formula, symmetry, theory, result
ordered Si0.125Ge0.875, #156, GFN1-xTB (tight binding), cell volume per atom 24.0 Å³ per atom
Sr6CN2Se, #123, DFT-HSE06, computed minimum direct energy gap 0.496 eV
Ga6Se2Te7, C2/m, r²SCAN+rVV10, density of states within about 0.4 eV of the Fermi energy 0.334 states/eV per atom
PbAl2HfO6, #44, MACE-MPA-0 (machine-learned potential), lowest zone-center optical phonon frequency (negative if imaginary) -169.7 cm^-1